[RPBE ΔSCF on r²SCAN+rVV10 geometries] bare Cu(111), surface Cu atom (bonded to 9 Cu, and to Ge of the adsorbate; 0.1 Å below the adsorbate-free surface's top heavy atom) beside intact adsorbed GeF4, coverage 1.14 per nm² (remark: its lab check passed, but had no case like this; at best metastable, as a reacted form is lower): Cu 2p3/2 core-electron binding energy (CEBE) from E_F on a scale anchored to one measured line = 932.99 eV, Cu 2p3/2 binding energy shift relative to the substrate peak = 0.18 eV